Simulation summary

With RPBE//r2SCAN+rVV10, we obtain for the reaction Hf* + 4 F* + 2 H2(g) → Hf vacancy + HfH2F2(g) + 2 HF(g) at a top Hf atom (originally bonded to 6 F) on HfF4(100) (1.52 nm² cell) (remark: r2SCAN+rVV10 missed its lab check on which materials etch) an overall reaction energy per atom removed of 4.97 eV. With RPBE//r2SCAN+rVV10, we obtain for the reaction Al* + 3 F* + Zn(C2H5)2(g) → Al vacancy + AlF2(C2H5)(g) + ZnF(C2H5)(g) at a top Al atom (originally bonded to 3 F and 3 O) on fluorinated α-Al2O3(0001), with 10.2 F per nm² (in a rebuilt form of the surface, 1.37 nm² cell) (remark: r2SCAN+rVV10 missed its lab check on which materials etch; the starting site has a lower form; the surface has many rebuilt forms, and lower ones may exist) an overall reaction energy per atom removed of 3.31 eV.